DFT results

PBE run on CrRh2O4 (Fd-3m) (remark: doubtful) finished: near-Fermi-level density of states (DOS, window half-width ≈ 0.4 eV) = 0.852 states/eV per atom
PBEsol run on GaInN2 (R-3m, rhombohedral), (0001) in-plane biaxial strain of -1.2% finished: elastic strain energy = 4.756 meV/atom, mean in-plane stress (negative in compression) = -5.722 GPa
PBE run on Ca2RuSnO6 (I4/m), on the lattice of Sr2RuSnO6 finished: net magnetic moment μ = 0.20 μB/atom
PET-OMAD-S (machine-learned potential) run on Zr2CN (P4mm, tetragonal) finished: mean atomic volume = 12.2 Å³/atom
r2SCAN run on LaLuAl2O6 (P-3m1, trigonal), +2.25% biaxial (11-20) strain at constant perpendicular cell length finished: hole effective mass (harmonic mean over directions) = 1.938 m0, elastic strain energy = 14.07 meV/atom, mean in-plane stress (negative in compression) = 8.196 GPa
PBEsol run on Pt3NiSi4 (R3, rhombohedral) finished: mean atomic volume = 13.9 Å³/atom
MACE-MPA-0 (machine-learned potential) run on PbSnHfZrO6 (F-43m, cubic) finished: heat of formation = -2.56 eV/atom
PET-OMat-S (machine-learned potential) run on CoPdSi2 (P21, monoclinic) finished: heat of formation = -0.41 eV/atom
PBE run on NbZr3O8 (I4/mmm, tetragonal) finished: computed electronic band gap = 0.00 eV
PBEsol run on Li4AlTaO6 (Amm2, orthorhombic), (100) in-plane biaxial strain of -1.5% finished: lattice constant a = 3.998 angstrom, b-axis lattice constant = 10.17 angstrom, cell length c = 6.084 angstrom, calculated density = 4.451 g/cm^3, mean nearest-neighbour distance = 1.864 angstrom, shortest bond length from Li to its first coordination sphere = 1.891 angstrom
PBEsol run on GaN (gallium nitride) finished: computed direct band gap = 1.889 eV [measured: band gap = 3.4 eV (2H)]
r2SCAN run on Ba2SrTi3O9 (P4/mmm, tetragonal), -3% strain applied along the [100] axis finished: elastic strain energy = 10.66 meV/atom, σ (uniaxial, tension positive) = -9.255 GPa